(100)-oriented NaAuO2 surface [C2/m], 11.9-Å-thick slab / PBE0@PBE / theoretical minimum direct band gap: 3.833 eV
LuScSbBi, (11-20) film, about 9 Å thick, with As for the outermost Bi / PBE / E_vac − E_VBM: 4.06 eV
RuCoSi2 [P21], (001) surface, 13.7 Å film / r2SCAN / net magnetization: 0.16 Bohr magnetons per atom
Sc4O3Se2S [C2], (100) surface, 4.4 Å film / LDA / theoretical minimum direct band gap: 1.583 eV
C14 Be2Mo [P63/mmc], neutral Mo vacancy, 36-atom cell / PBEsol / max. displacement of host atoms: 0.103 angstrom
Sc4Y2O9 [R3], neutral Y vacancy (7-fold site), 60-atom supercell, elemental reference states / r2SCAN+D3(BJ) (remark: doubtful: it includes the strain energy of another functional's geometry) / defect formation enthalpy ΔHf: 13.72 eV
ZrNCl [R-3m] / r2SCAN / harmonic average of the effective mass of holes over crystal directions: 0.944 m0
(11-20)-oriented ordered MgSe0.25Te0.75 surface [P3m1], 11.3-Å-thick slab / LDA / E_vac − E_VBM: 6.09 eV
(110)-oriented B3 ZnO surface, 6.4-Å-thick slab / PBEsol+D3 / theoretical band-gap energy: 1.60 eV [measured: bulk ZnO (zinc blende, F-43m): band gap = 3.27 eV]
akimotoite (MgSiO3) [R-3], Bi substituting for Mg, 1 out of 8 / PBEsol (remark: doubtful) / maximum local spin moment: 0.428 μB
AlBSb2 [R3m], Ga substituting for Al, 1 out of 7 / PBEsol / lattice parameter a: 4.000 angstrom / c lattice constant: 20.25 angstrom / average bond length at the dopant site (4 nearest neighbors): 2.574 angstrom / relative change in volume per atom: -0.256 %
Co2NiSi6 [P-3m1], (10-10) surface, 13.0 Å film / LDA / surface energy γ: 2.25 J m-2
(010)-oriented FeCoB2 surface [Amm2], 5.7-Å-thick slab / PBE / DOS near EF (about ±0.2 eV): 0.849 states/eV per atom / DOS spin polarization near EF: -48.58 % / maximum local spin moment: 2.064 μB
TiRe2 [P6_3/mmc] / PBEsol / E_f: -0.18 eV per atom
CdHgTe2 [R3m], (11-20) surface, 4.7 Å film / PBE / electron affinity: 3.69 eV
(010)-oriented monoclinic Cu2SnS3 surface, 17.2-Å-thick slab / PBE / electron affinity: 4.68 eV
Sn3SSe5 [P31m] / PET-OMat-S+D3(BJ) (machine-learned potential) / elastic stiffness constant C44: 9.49 GPa / polycrystalline Poisson's ratio ν (Hill average): 0.286
(11-20)-oriented PdTeSe surface [P3m1], 5.9-Å-thick slab / r2SCAN / DOS near EF (about ±0.2 eV): 0.299 states/eV per atom
Mg3Zn4S3Se4 [Imm2] / PBEsol / E_f: -0.97 eV per atom
cubic BN / LDA / K0: 394 GPa [measured: bulk modulus = 400 GPa (zinc blende, 300 K, adiabatic, derived from elastic constants)]
ordered Ba0.75Sr0.25Cl2 [Pm-3m] / PBEsol / atomic volume: 30.5 Å³/atom
Hf3AsPS3 [P-6] / PET-OMAD-S (machine-learned potential) (remark: doubtful: the cell and its end members may not have kept one structure) / alloy formation enthalpy from the P-62m parent compounds Hf3As2S3 and Hf3P2S3: -0.171 meV atom⁻¹
SnZrF6 [P2/c], sheet, 2 layers / PBE0@PBE / electron affinity: 1.47 eV
Cd2Hg3Se2Te3 [Cm] / MACE-MPA-0 (machine-learned potential) / E_f: -0.34 eV per atom